First-principles data

Experimentally, Cs3CoCl5 (I4/mcm) has a = 9.232, c = 14.554 Å (single crystal, X-ray diffraction). With DFT (r2SCAN), we obtain for Cs₃CoCl₅ (space group I4/mcm, no. 140) a lattice constant a of 9.252 Å and a lattice constant c of 14.53 Å.
Calculations on Mg₄IrNiIn₂ (space group P6̄m2, no. 187) with DFT (r2SCAN) yield a lattice constant a of 4.561 Å and a lattice constant c of 8.386 Å.